DFT results

Task: estimate the HSE06 result for SnGe4C(010) (space group Cm) (5.7 Å slab) (remark: doubtful: the run may have ended in a false, metastable or unconverged electronic or spin state).
Answer: density of states within about 0.2 eV of the Fermi level 0.333 states/eV per atom

Task: estimate the SOGGA result for NpOSe(100) (space group P4/nmm) (9.5 Å slab) (remark: doubtful).
Answer: density of states within about 0.2 eV of the Fermi level 2.008 states/eV per atom and spin polarisation near the Fermi level 100 %

Q: What does HISS give for WRh3(100) (space group Pmmn) (4.3 Å slab)?
A: The density of states within about 0.2 eV of the Fermi level is 0.702 states/eV per atom.

Q: What does r2SCAN give for AuSn2(001) (space group C2/c) (10.7 Å slab) (remark: doubtful)?
A: The density of states within about 0.2 eV of the Fermi level is 0.475 states/eV per atom.